Cs3CdO2(NO3) (P-1) by r2SCAN -> atomic volume 22.6 Å³ per atom
Bi₄GeSe₄ (P-3m1) by r²SCAN+D4 -> atomic volume 29.2 Å³ per atom
TiMoMn₂ (Fm-3m) by r2SCAN -> atomic volume 13.0 Å³ per atom
TiSi2N4 (P63mc) by r2SCAN -> atomic volume 10.6 Å³ per atom
Y₂HfSi (Pbcm) by r2SCAN -> atomic volume 25.2 Å³ per atom
CrSI (Pmmn) by r²SCAN+rVV10 -> atomic volume 25.6 Å³ per atom
BiP₂O₆F (P2₁/m) by r²SCAN+rVV10 -> atomic volume 13.9 Å³ per atom
Ag₂MnCO₂F₆ (C2/m) by r2SCAN -> atomic volume 13.2 Å³ per atom
Y3IrO6 (R-3) by r2SCAN -> atomic volume 13.5 Å³ per atom
Ca₃Zn₂S₅ (Pmn2₁) by r2SCAN -> atomic volume 21.8 Å³ per atom
SrTi₂H₆ (Cmcm) by r2SCAN -> atomic volume 14.7 Å³ per atom
SrCuIn₅ (I4mm) by r2SCAN -> atomic volume 25.5 Å³ per atom
Nb₇O₈ (Cmmm) by r2SCAN -> atomic volume 12.4 Å³ per atom
NiSc2S4 (Imma) by r2SCAN -> atomic volume 20.1 Å³ per atom
Sr₅Sn₂Ge (I4/mmm) by r2SCAN -> atomic volume 39.3 Å³ per atom
Bi2Ni2S5 (C2/m) by r2SCAN -> atomic volume 20.4 Å³ per atom